Q: What does RPBE//rev-vdW-DF2 give for RuF4(ads) → RuF3(ads) + F(ads) on RuAl(110) with mixed Al/Ru termination?
A: The forward activation barrier from the adsorbed reactant is 0.46 eV.

Q: What does RPBE//rev-vdW-DF2 give for HCHO* decomposition to CH<sub>2</sub>* + O* over Rh(111) in the presence of coadsorbed ethylcyclopentadienyl (EtCp) at 1.9 nm⁻² (1.57 nm² cell)?
A: The forward activation barrier from the adsorbed reactant is 0.70 eV and the transition-state energy relative to the separately adsorbed products is 1.43 eV.

Q: What does r²SCAN+rVV10//rev-vdW-DF2 give for the reaction Cu(CF2C(O)CHC(CF3)O)(cod)* → Cu(cod)* + CF2C(O)CHC(CF3)O* on Al/Cu-terminated η2-CuAl(001) (axes b < c < a) (cod: 1,5-cyclooctadiene) (remark: the same calculation in rev-vdW-DF2 missed its lab check)?
A: The forward activation barrier from the adsorbed reactant is 0.35 eV.

Task: estimate the RPBE//rev-vdW-DF2 result for AlH(N(CH<sub>3</sub>)<sub>3</sub>)* decomposition to AlH* and N(CH<sub>3</sub>)<sub>3</sub>* on the aluminum-terminated (100) surface of NiAl (remark: only an estimate, as no saddle converged).
Answer: forward activation barrier from the adsorbed reactant 0.83 eV

Q: What does r²SCAN+rVV10//rev-vdW-DF2 give for SiH<sub>3</sub>Br* → SiH<sub>2</sub>Br* + H* on the Si/Ti-terminated C54-TiSi<sub>2</sub>(131) surface (lattice parameters a < b < c) (remark: the same calculation in rev-vdW-DF2 missed its lab check; it probably has a faster way to split)?
A: The forward activation barrier from the adsorbed reactant is 0.01 eV and the E<sub>TS</sub> relative to the gas-phase reactant is -1.70 eV.

Task: estimate the rev-vdW-DF2 result for the elementary step CH<sub>3</sub>* → CH<sub>2</sub>* + H* over Mo(321) in the presence of 7.2 preadsorbed CH<sub>3</sub> species per nm² (1.11 nm² cell) (remark: this method missed its lab check on clean surfaces' barriers; the search may have missed a lower arrangement of the layer).
Answer: forward activation barrier from the adsorbed reactant 0.44 eV, transition-state energy relative to the separately adsorbed products 0.96 eV and ΔE<sub>TS</sub> relative to the clean surface (gas-phase reference for both) 0.21 eV

Q: What does optB88-vdW//rev-vdW-DF2 give for SiH<sub>3</sub>N(CH<sub>3</sub>)<sub>2</sub>(ad) → SiH<sub>2</sub>N(CH<sub>3</sub>)<sub>2</sub>(ad) + H(ad) on Co/Si-terminated CoSi(100) precovered with 13.7 × 10¹⁴ Si atoms/cm² (1.17 nm² cell) (remark: the same calculation in rev-vdW-DF2 missed its lab check on clean surfaces' barriers)?
A: The forward activation barrier from the adsorbed reactant is 0.89 eV and the E<sub>TS</sub> relative to the gas-phase reactant is -0.11 eV.

Q: What does r²SCAN+rVV10//rev-vdW-DF2 give for the dissociation of SiHF<sub>3</sub>* into SiF<sub>3</sub>* and H* on the Si-terminated HfSi(210) surface (lattice parameters b < c < a) (remark: the same calculation in rev-vdW-DF2 missed its lab check)?
A: The forward activation barrier from the adsorbed reactant is 0.19 eV and the E<sub>TS</sub> relative to the gas-phase reactant is -1.01 eV.